Q: What does HSE06 give for an interstitial N₂ molecule in a-InGaO with In:Ga = 1:2 (at a site beside a void where it rests at charge 0 as an N2 molecule, with N bonded to In at 2.56 Å, and N bonded to no metal, Fermi level at the conduction band minimum, against N2 gas) (remark: a learned potential made the glass; not checked against measurements; without dispersion; one site in one model)?
A: The formation energy (charge 0) is 1.91 eV.

Q: What does PBE0-D3(BJ)//ωB97X-D3(BJ) give for the electron-induced loss of a singly charged fluorine cation from gas-phase FeF₂(CO) leaving neutral FeF(CO) and 2 free electrons (remark: not checked against measurements)?
A: The thermochemical threshold energy at 0 K is 22.11 eV.

Task: estimate the ωB97M-V//ωB97X-D3(BJ) result for gaseous SeCl(OEt) (name: chloro(ethoxo)selenium).
Answer: Se 4p share of the extra electron's orbital in the relaxed anion 82 %, Cl 3p share of the extra electron's orbital in the relaxed anion 13 % and root-mean-square radius of the extra electron's orbital in the relaxed anion 1.7 Å

Q: What does HSE06 ΔSCF on r2SCAN+rVV10 geometries give for a Mg atom (bonded to 5 C, and to 2 O of the surface) of intact adsorbed MgCp2 on hydroxylated alpha-phase Al₂O₃ (0001) with 15.3 × 10¹⁴ bridging OH groups per cm² (coverage 0.73 per nm²) (remark: not checked against measurements; partly dissociated, with a bond stretched by over 18%)?
A: The core-level Mg 2p3/2 binding-energy shift (relative to Mg bonded to 10 C in gaseous MgCp2) is -1.39 eV.

Task: estimate the r2SCAN+rVV10 result for m-HfO₂ (space group P21/c) with uncompensated oxygen vacancies at 1.56% of oxygen sites (stress-free, Hf32O63 cell).
Answer: mean Born effective charge of Hf 5.10 e and mean Born effective charge of O -2.59 e

Q: What does ωB97M-V//ωB97X-D3(BJ) give for the gas-phase dissociation Ru(cod)(CO)3⁻ (rearranged) → Ru(cod)(CO)2⁻ + CO (cod: 1,5-cyclooctadiene) (remark: not checked against measurements)?
A: The dissociation energy at 0 K is 0.62 eV.

Q: What does r2SCAN give for a Zn atom (bonded to 4 O; 2.33 Å from the defect) at interstitial H (charge -1; as H on metal; nearest metals Zn at 1.6 Å, In at 2.0 Å, Zn at 2.3 Å, Zn at 2.8 Å and In at 3.3 Å) in amorphous In-Zn oxide (In:Zn = 1:2) (remark: such values missed their lab check; a learned potential made the glass; usually not the lowest form at this charge)?
A: The quadrupole coupling C_Q of ⁶⁷Zn is -15.9 MHz and the field-gradient asymmetry η is 0.38.

Task: estimate the B2GP-PLYP-D3(BJ)//ωB97X-D3(BJ) result for the gas-phase ion-pair formation e⁻ + NHiPr → iPr⁺ + NH⁻ + e⁻ (parent molecule: isopropylaminyl radical) (remark: not checked against measurements).
Answer: thermochemical threshold energy at 0 K 10.31 eV

Q: What does r2SCAN-D4//ωB97X-D3(BJ) give for the gas-phase dissociative ionization e⁻ + SnMe2I → SnMeI + CH3⁺ + 2 e⁻ (remark: not checked against measurements)?
A: The thermochemical threshold energy at 0 K is 11.49 eV.

Q: What does PBE0-D3(BJ)//ωB97X-D3(BJ) give for the reactant adduct in the vapor-phase ligand-exchange step VOCl₃ + AlH₃ → VH(O)Cl₂ + AlH₂Cl (singlet) (remark: not checked against measurements)?
A: The enthalpy at 298 K relative to the separated reactants is -73.9 kJ/mol.

Task: estimate the r2SCAN+rVV10 on rescaled rev-vdW-DF2 geometries result for the Si-terminated (112) slab of tetragonal WSi₂ with N substituted at one Si site 2.5 Å below the surface (N relaxes off the site) (remark: the same calculation in rev-vdW-DF2 missed its lab check on pure metals; metastable, as a structure with a displaced host atom lies lower).
Answer: substitution energy (N taken from gaseous NH3 minus 3/2 H2, Si returned to solid Si) 3.07 eV and segregation energy (from the like site 4.4 Å deep, negative if this site is favored) -1.23 eV

Task: estimate the r2SCAN+rVV10//rev-vdW-DF2 result for splitting of SiH₃OC(CH₃)(CHC(CH₃)(O))* on Ir(111) into co-product adsorbates acetylacetonate (acac*) and SiH₃* (acac: acetylacetonate) (remark: the same calculation in rev-vdW-DF2 missed its lab check; a lower, chelated state may have been missed; the path may rise further; the barrier may be far too high, as the path may not begin at the reactant's lowest pose; it probably has a faster way to split; only an estimate, as no saddle converged; further bonds break past the saddle).
Answer: activation barrier from the adsorbed reactant 0.85 eV

Q: What does DD-r2SCAN give for a pair made of a H interstitial defect and substitutional Ti on the Al site (Hᵢ–Ti_Al) in wurtzite AlN (in its lowest form at each charge) (remark: not checked against measurements)?
A: The transition level above valence band (0/-1) is 4.58 eV, the pressure coefficient of the transition level's height above the valence band (0/-1) is 19 meV/GPa and the pressure coefficient of the transition level's depth below the conduction band (0/-1) is 25 meV/GPa.

Q: What does r2SCAN give for a near-interface Si dangling-bond defect (two Ge neighbors, one O neighbor) in HfO₂/SiO₂/strained Si₀.₇₅Ge₀.₂₅(001) (lattice-matched in plane to Si) (0.4 Å into the Si0.75Ge0.25 from interface 4, the lower (001) face of Si0.75Ge0.25 against SiO2, total charge 0, reaction: Si• + NH3 → Si-NH2 + H) (remark: one path at one site in one model; the bonds that change differ from those named; the end was held apart, and is no minimum; the released atom ends up bonded, not free; a doubtful saddle; no saddle lies above both ends; not checked against measurements)?
A: The reverse barrier is 0.00 eV.

Task: estimate the r2SCAN-D4//ωB97X-D3(BJ) result for the gas-phase dissociation SiH2(SiMe3) → SiH(SiMe3) + H (remark: not checked against measurements).
Answer: bond dissociation energy at 0 K 3.39 eV

Q: What does PBEsol ΔSCF on r2SCAN+rVV10 geometries give for a Cl atom (in Cl3Zr; bonded to Zr; one of 3 alike) of reacted ZrCl4 (split into Cl3Zr (on O) and Cl (on Si)) on dried a-SiO₂ with strained, exposed Si atoms and 1.4 free OH groups per nm² (coverage 0.69 per nm²) (remark: its lab check passed, but had no case like this; one small patch, and a learned potential made the glass; the surface is metastable, as it has a lower form; other products may be lower)?
A: The core-level Cl 2p3/2 binding energy (from the vacuum level of the adsorbate-free surface, calibrated to one measured line) is 205.21 eV.

Q: What does PBE0-D3(BJ) give for the gas-phase reaction Bi(NEt2)3 → Bi(NEt2)2 + NEt2 (remark: not checked against measurements)?
A: The bond dissociation enthalpy at 298 K is 174.7 kJ/mol and the reaction entropy at 298 K and 1 bar is 214 J/(mol K).

Q: What does r2SCAN give for substitutional As on the Si site (As_Si) in 4H-CSi (4H polytype, charge +1, on the Si site with 4 C at 1.88 to 1.89 Å, atom: C with 3 Si at 1.90 to 1.91 Å and 1 As at 1.92 Å, 1.9 Å from the defect)?
A: The Bader charge of C (ground state) is -2.24 e and the change in the Bader charge of C (from the perfect crystal) is 0.49 e.

Task: estimate the r2SCAN-D4//ωB97X-D3(BJ) result for gaseous IrH3 (name: iridium trihydride) (remark: not checked against measurements; includes a large, rough spin-orbit shift).
Answer: vertical ionization energy 8.95 eV

Q: What does PBEsol on HSE06 geometries give for a pair made of substitutional P on the Si site and substitutional P on the Si site (P_Si–P_Si) in β-N₄Si₃ [P6₃/m, #176] (charge -1, spin 1/2, about C1 symmetry, nucleus: P with 4 N at 1.54 to 1.70 Å, part of the defect, 4.57 Å from the atom with the most spin) (remark: this charge is never the stable one)?
A: The net spin on the atom (in its Voronoi cell) is 0.000 electrons.

Task: estimate the PBEsol ΔSCF on r2SCAN geometries result for a pair made of a H interstitial defect and substitutional C on the O site (Hᵢ–C_O) in ordered Hf₀.₅Zr₀.₅O₂ [Pc, #7] (polar orthorhombic phase, Hf and Zr in alternate (001) planes, charge -3, on the O site with 2 Hf at 2.13 to 2.25 Å and 2 Zr at 2.13 to 2.26 Å, atom: Hf with 1 H at 2.03 Å, 1 C at 2.10 Å and 6 O at 2.11 to 2.50 Å, 2.0 Å from the defect) (remark: such values missed their lab check, which had only other elements; the frozen core may make Hf's shifts 10 to 20% too large).
Answer: core-level Hf 4f binding-energy shift (relative to the perfect crystal) -1.37 eV

Q: What does ωB97M-V//r2SCAN+rVV10 with a CCSD(T) cluster correction give for the etch step (*Si)2(*SiH)Si(OH) + H2O(g) → (*Si)2Si(OH)2 + *SiH2 (H2O breaking the Si-Si dimer bond) on Si(100)-(2×1) slab fully H-capped at the dimers, one H per dimer atom (1.18 nm² cell) (remark: r2SCAN+rVV10 missed its lab check on barriers)?
A: The activation barrier (from the adsorbed state) is 1.45 eV, the transition-state energy (relative to the separated reactants) is 1.04 eV and the reverse barrier is 2.20 eV.

Task: estimate the r2SCAN result for Te-doped 3C-SiC (F-43m) with 3.7% of the C sites substituted (1.8×10²¹ cm⁻³) (periodic array of neutral dopants, at the undoped r2SCAN lattice, no spin-orbit coupling) (remark: not checked against measurements; its carriers just fill a band of the ordered array, and might be free in a random alloy).
Answer: shift on doping of the lowest level into which the valence band edge splits -0.460 eV, spectral weight of the lowest level into which the valence band edge splits 26 %, shift on doping of the second-lowest level into which the valence band edge splits 0.187 eV and spectral weight of the second-lowest level into which the valence band edge splits 70 %

Task: estimate the r2SCAN+rVV10 result for single Pt atom on S-deficient freestanding monolayer 1H-MoS₂, one S atom removed from the top surface (at the transition state for passing through).
Answer: height above the sheet's mid-plane -0.19 Å, Bader charge of Pt -0.40 e, Hirshfeld moment of Pt 0.32 μB, net spin moment 2 μB, shortest Pt-S distance 2.28 Å and shortest Pt-Mo distance 2.44 Å

Task: estimate the rev-vdW-DF2 result for a single Cu_Si defect 3.2 Å beneath the Si-terminated Mo₃Si(110) surface (remark: this method missed its lab check on pure metals).
Answer: substitution energy (Cu taken from solid Cu, Si returned to solid Si) 1.38 eV

Q: What does r2SCAN on HSE06 geometries give for a pair made of a Zn self-interstitial and substitutional N on the O site (Znᵢ–N_O) in wurtzite OZn [P6₃mc, #186] (charge +2, spin 1/2, about C1 symmetry, nucleus: Zn with 3 O at 1.85 to 2.20 Å, 1 N at 1.97 Å and 2 Zn at 2.48 to 2.67 Å, 1.97 Å from the atom with the most spin) (remark: the isotropic part lacks core polarization)?
A: The isotropic ⁶⁷Zn hyperfine coupling a is -21.0 MHz and the axial ⁶⁷Zn hyperfine coupling b (A∥ = a + 2b) is -1.99 MHz.

Q: What does collision-limit rate theory on CCSD(T)//ωB97X-D3(BJ) give for the gas-phase protolysis InCl3 + N2H4 → In(NH2NH)Cl2 + HCl (remark: the same calculation in ωB97M-V missed its lab check on rates; no saddle was found, and the real rate may be far lower; the pair may be trapped as a complex)?
A: The log10 of an upper bound on the rate constant in cm³ molecule⁻¹ s⁻¹ (100 °C, high-pressure limit) is -21.6, the log10 of an upper bound on the rate constant in cm³ molecule⁻¹ s⁻¹ (200 °C, high-pressure limit) is -19.0, the log10 of an upper bound on the rate constant in cm³ molecule⁻¹ s⁻¹ (300 °C, high-pressure limit) is -17.3 and the log10 of an upper bound on the rate constant in cm³ molecule⁻¹ s⁻¹ (400 °C, high-pressure limit) is -16.1.

Q: What does r2SCAN+rVV10//rev-vdW-DF2 give for the reaction 5 Al(CH3CH(CH2)CH3)3(g) + TaF5(g) → Ta(s) + 5 Al(CH3CH(CH2)CH3)2F(g) + 5/2 CH3CH(CH3)CH3(g) + 5/2 CH3C(CH2)CH3(g) (remark: this method missed its lab check, putting depositions too far uphill)?
A: The electronic reaction energy is -1.47 eV, the reaction free energy with each gas at 1 bar (200 °C) is -4.85 eV, the reaction free energy with each gas at 1 bar (300 °C) is -5.54 eV and the reaction free energy with each gas at 1 bar (400 °C) is -6.20 eV.

Q: What does harmonic transition-state theory on RPBE//rev-vdW-DF2 give for the reaction Ti(CH3CH(CH2)CH3)CpCl2* → Ti(CH3C(CH2)CH3)CpCl2* + H* on Al-terminated Al3Ti(110) (remark: the barrier may be too low, as DFT didn't follow the whole path)?
A: The log10 of the forward rate constant in s⁻¹ (200 °C) is 6.4, the log10 of the forward rate constant in s⁻¹ (300 °C) is 7.5, the log10 of the forward rate constant in s⁻¹ (400 °C) is 8.3 and the log10 of the backward rate constant in s⁻¹ (300 °C, per site at unit coverages) is 13.1.

Q: What does r2SCAN give for a Zn atom (neighbours O at 1.82, 1.88 and 1.91 Å; nearest metal Zn at 3.08 Å; 2.15 Å from the defect) at an O vacancy (charge +1; the missing O was bonded to 1 In and 3 Zn; nearest metals In at 2.1 Å, Zn at 2.1 Å, Zn at 2.4 Å, Zn at 3.0 Å and Zn at 3.1 Å) in underdense amorphous InGaZnO₄ of density 4.75 g/cm³ (remark: a learned potential made the glass; it may ionize in a larger cell; this form is never the stable one in HSE06)?
A: The net s spin on the atom (in its PAW sphere) is 0.002 electrons, the net p spin on the atom (in its PAW sphere) is 0.004 electrons and the net d spin on the atom (in its PAW sphere) is 0.008 electrons.

Task: estimate the LAK on r2SCAN geometries result for a Ga atom (bonded to 4 O; 2.63 Å from the defect) at interstitial H (charge -1; as H on metal; nearest metals Ga at 1.5 Å, Ga at 2.6 Å, Ga at 2.9 Å, In at 2.9 Å and In at 3.3 Å) in In-Ga-O in the amorphous phase (In:Ga at. ratio 2:1) (remark: such values missed their lab check; a learned potential made the glass; usually not the lowest form at this charge; includes a lasting rearrangement of the glass).
Answer: quadrupole coupling C_Q of ⁷¹Ga 13.3 MHz

Q: What does r2SCAN ΔSCF on HSE06 geometries give for an O atom (bonded to 2 Hf at 1.89 to 2.03 Å with an angle of 113°; 4.5 Å from the defect's centre; 0.3 Å into the monoclinic HfO2 from the interface) at an O vacancy with added 2 H (charge 0; 0.3 Å into the amorphous SiO2 from the interface) in a stack of m-phase HfO₂(001) on an amorphous SiO₂ layer (remark: atoms' shifts narrowly missed their lab check; one small model of the interface; atoms move off their sites)?
A: The core-level O 1s binding-energy shift (relative to the mean line inside the monoclinic HfO2 without the defect) is -0.61 eV.